DFT results

Calculations on interstitial O near the interface of SiO2 with the ±c faces of 4H-SiC (4.6 Å into the 4H-SiC from interface 1, the Si face, (0001), of 4H-SiC against SiO2, bonded to 1 C + 1 Si at charge 0, bonded to 3 Si at charge -2) with TASK (remark: one site in one model; the same calculation in HSE06 missed its lab check) yield a 0/-2 trap level above the valence band edge of 4H-SiC of 2.62 eV.
With r2SCAN+rVV10//rev-vdW-DF2, we obtain for the reaction C2H6* → 2 CH3* on Sc/Si-terminated ScSi(010) (axes c < a < b) (remark: the same calculation in rev-vdW-DF2 missed its lab check) a reaction barrier measured from the adsorbed reactant of 2.28 eV and an apparent activation energy relative to the gas-phase reactant of 1.89 eV.
With r2SCAN meta-GGA, we obtain for the vacancy-zinc pair (V_As–Zn_Ga) in GaAs (charge +2, atom: Zn with 3 As at 2.38 Å, part of the defect) a ground-state q_Bader(Zn) of 0.52 e.
With r2SCAN meta-GGA, we obtain for the zinc-tin pair (Zn_Ga–Sn_In) in CuAu-type InGaAs2 (In and Ga in alternate (001) planes (the real alloy is mostly random), charge 0, atom: As with 1 Ga at 2.48 Å, 1 Zn at 2.51 Å, 1 Sn at 2.60 Å and 1 In at 2.63 Å, 2.5 Å from the defect) a ground-state q_Bader(As) of -0.67 e and a shift in the QTAIM atomic charge of As from its value in the defect-free crystal of 0.02 e.
Calculations on the reaction Hf* + 4 F* + 4 H2(g) → Hf vacancy + HfH4(g) + 4 HF(g) at a top Hf atom (originally bonded to 6 F) on HfF4 in amorphous form (1.39 nm² cell) with HSE06-D3(BJ)//r2SCAN+rVV10 (remark: r2SCAN+rVV10 missed its lab check on which materials etch; one site of one small amorphous model) yield an overall reaction energy, normalized per atom removed of 11.53 eV.
Calculations on C2H4(ads) → 2 CH2(ads) on HfN(100) with Hf/N termination with harmonic transition-state theory on rev-vdW-DF2 (remark: this method missed its lab check on barriers) yield a 200 °C forward rate constant, log10(k/s⁻¹) of -3.2, a 300 °C forward rate constant, log10(k/s⁻¹) of -0.3, a 400 °C forward rate constant, log10(k/s⁻¹) of 1.7, a log₁₀(k_−1/s⁻¹), reverse step, per site with θ = 1 for each reacting adsorbate, T = 300 °C of 6.1 and a base-10 logarithm of the reactive sticking coefficient at 300 °C of -8.0.
Calculations on a near-interface N dangling bond back-bonded to two Si and one Ga for Si3N4 on polar Al0.25Ga0.75N faces (1.4 Å into the amorphous Si3N4 from interface 1, the metal face, (0001), of Al0.25Ga0.75N against Si3N4, total charge 0, reaction: N-H + H′2 → N-H′ + HH′) with r2SCAN meta-GGA (remark: one path at one site in one model; more than one step, with one saddle converged; not checked against measurements) yield a saddle-point energy measured from the neutral passivated site and a gas-phase H2 molecule at infinite separation of 2.11 eV.
Calculations on cleavage on the (10-10) plane of CdSe (P63mc) (wurtzite structure, cut between atomic planes 2.50 Å apart, with Cd and Se outermost on both sides) with r2SCAN meta-GGA yield a number of broken bonds per unit area of 6.5 per nm² and a longitudinal elastic constant normal to the plane of 72 GPa.
With PBE0-D3(BJ)/SMD//B3LYP-D4, we obtain for Si-Si scission by F⁻(aq) (Si model cluster: SiF3-SiH(SiH3)2) (3 further explicit waters, etchant at 1 mol/L, associative path) (remark: this method missed its lab check) a ΔG‡ at 25 °C (maximum rise in G from the reactants or any prior minimum) of 58.1 kJ/mol and a log10 of the per-bond transition state theory rate in s⁻¹ at 25 °C in 1 M etchant of 2.6.
With HSE06 on r2SCAN+rVV10 geometries, we obtain for lanthanum and phosphorus co-doped HfO2, monoclinic P21/c polymorph, 6.25% and 6.25% of cation sites respectively (stress-free, one quasi-random Hf28La2P2O64 cell) (remark: not checked against measurements; the polar phase is strongly distorted) a HOMO offset relative to the polar orthorhombic Pca2_1 phase, with levels aligned at the anions of -0.02 eV and an E_CBM − E_CBM(polar Pca21 phase), aligned at the anions of -0.54 eV.
Calculations on an unsupported 6-cation-layer (010) slab cleaved from ferroelectric o-HfO2 (Pca21) (polar axis c, 2×1 cell, bare, doped with 2 Gd for Hf and 1 O vacancy per 53 Å² cell, dopants in the middle layers) with PBEsol on r2SCAN+rVV10 geometries (remark: not checked against measurements; includes the doped film's leaving its phase) yield a dopant solution energy (bixbyite Gd2O3 consumed, monoclinic HfO2 formed) of -0.465 eV per Gd.
Calculations on the etch step *NH + HF(g) → F (held as an anion, near the surface but with no covalent bond to it) + *NH-H (HF splitting its H-F bond) on GaN(10-10), with one NH2 on each top Ga and one H on each top N (0.99 nm² cell) with r2SCAN+rVV10 yield a slab valence band maximum (VBM) including surface states, relative to vacuum, before reaction of -5.09 eV and a vacuum-referenced lowest unoccupied eigenvalue of the slab prior to the step of -2.53 eV.
With r2SCAN+rVV10, we obtain for N-substituted o-Hf0.5Zr0.5O2 (Pca2₁, polar) with N on 3.12% of anion sites and compensating vacancies on 1.56% of O sites ((111) film at -2% biaxial strain, one quasi-random Hf16Zr16O61N2 cell, single domain, axis 1 the long one and 3 along the polarization as counted from fluorite) (remark: not checked against measurements) an elastic tensor component C44 of 88 GPa, an elastic tensor component C55 of 95 GPa and an elastic tensor component C66 of 129 GPa.
Calculations on the oxygen-nitrogen pair (O_C–N_C) in 4H-SiC (P6_3mc) (on the hexagonal site of C and the quasi-cubic site of C, net spin 1 μB at charge 0 and 0 μB at charge -1, in a metastable form at charge 0) with HSE06 hybrid DFT (remark: one charge is never the lowest (negative U); it has rearranged away from the named sites; such energies were too low in their lab check) yield a vertical photoionization energy for electron emission from charge state -1 of 1.14 eV and a vertical PL energy, valence band hole captured by the defect at q = -1 of 2.00 eV.
Calculations on a single Cu adatom at a close-packed step on the V(110) surface with GGA-PBEsol (remark: the same calculation in r2SCAN+rVV10 missed its lab check on metal adatoms) yield an adatom binding energy at the foot of the step, relative to the free atom (negative if bound) of -4.302 eV.
With HSE06 on r2SCAN geometries, we obtain for a Zn atom (neighbours O at 1.89, 1.91 and 1.99 Å; H at 1.81 Å; nearest metal Ga at 2.96 Å; 1.8 Å from the defect) at an O vacancy holding one H (charge +1; as H on metal; the missing O was bonded to 2 In and 2 Zn; nearest metals Zn at 2.0 Å, In at 2.1 Å, In at 2.4 Å, Zn at 2.5 Å and Zn at 3.5 Å) in amorphous mixed oxide of indium, gallium and zinc in the atomic proportions 2:1:3 (remark: such values missed their lab check; a learned potential made the glass) a ⁶⁷Zn NQCC (C_Q) of 29.8 MHz and an asymmetry parameter η of the electric field gradient tensor of 0.87.
Calculations on the band of the bend of NH bonded to two Si (the 3rd highest in wavenumber of 3 such; one mode per cell) at the reacting site after the step N-H* + Si(nPr)Cl3 → N-Si(nPr)Cl2* + HCl on β-Si3N4(0001) with 6.0 NH2 and 6.0 NH per nm² (1.5 nm² cell) with r2SCAN+rVV10 (remark: such values missed their lab check in r2SCAN+rVV10; the product may have lower forms) yield a harmonic frequency ω of 921 1/cm and a harmonic wavenumber with deuterium substituted for hydrogen of 664 1/cm.
With HSE06-D3(BJ)//r2SCAN+rVV10, we obtain for the etch step (*O)SiF2(CH3) + H2O(g) → *OH + SiF2(CH3)(OH)(g) (H2O breaking the last Si-O back bond) on OH-terminated SiO2(101) (α-cristobalite, single silanols, 4.9 OH nm⁻²) (1.63 nm² cell) (remark: r2SCAN+rVV10 missed its lab check on barriers) a barrier height ΔE‡ above the adsorbed pre-reaction complex of 1.60 eV, a transition-state energy relative to the separated reactants of 0.95 eV and an activation energy of the reverse reaction starting from the adsorbed products of 1.26 eV.
With HSE06 hybrid DFT, we obtain for interstitial C in zinc-blende ZnS (F-43m) (remark: a lower state may be missing; this method missed its lab check) a maximum stable charge state, q_max of 3 e and a lowest charge state that is stable of -2 e.
With HSE06 on r2SCAN geometries, we obtain for an O atom (bonded to 1 In and 3 Ga at 1.95 to 2.30 Å) in amorphous mixed oxide of indium, gallium and zinc in the atomic proportions 1:4:1 (defect-free, quenched sample 5) (remark: such values missed their lab check; a learned potential made the glass) a NQCC C_Q for ¹⁷O of 2.22 MHz.
With DFT-LDA, we obtain for polar o-Hf0.5Zr0.5O2 with 6.25% of the cations replaced by Mg and 3.12% of the O sites left vacant as compensation ((001) film at -2% biaxial strain, one quasi-random Hf15Zr15Mg2O62 cell, uniform polarization reversal through the tetragonal structure) (remark: the same calculation in r2SCAN+rVV10 missed its lab check; real films switch at far lower fields) an Ec (intrinsic, max. path slope, forward) of 7.3 MV/cm and an intrinsic coercive field for backward switching, from the steepest slope of the energy path of 6.5 MV/cm.
With optB86b-vdW, we obtain for a Janus WSSe homobilayer with atomic sequence Se-W-S-S-W-Se and stacking sequence AbA BcB from bottom to top (at +2% biaxial strain, sites lettered from the bottom, anions in capitals) (remark: not checked against measurements; sensitive to the choice of valence shells) a distance from the top atomic plane of the lower layer to the bottom atomic plane of the upper layer of 3.003 Å.
With PW6B95-D3(BJ)//ωB97X-D3(BJ), we obtain for the SiHI2 + HF abstraction channel of the gas-phase F + SiH2I2 reaction a reaction enthalpy ΔHr (298 K) of -204.4 kJ/mol.
Calculations on the vacancy-carbon pair (V_O–C_O) in ferroelectric orthorhombic HfO2 (charge +1, spin 1/2, on the O site with 4 Hf at a mean 2.18 Å and the O site with 4 Hf at a mean 2.18 Å, about C1 symmetry, nucleus: O with 3 Hf at 2.02 to 2.21 Å, 2.51 Å from the atom with the most spin) with HSE06 hybrid DFT (remark: this charge is never the stable one; the electron may be partly the host's own) yield a smallest-magnitude principal value of the ¹⁷O hyperfine tensor of -29.1 MHz, a ¹⁷O HFC principal value Aii (second largest in magnitude) of -29.4 MHz, a ¹⁷O HFC principal value Aii (greatest in magnitude) of -65.5 MHz and an A_iso^core(¹⁷O) of 9.64 MHz.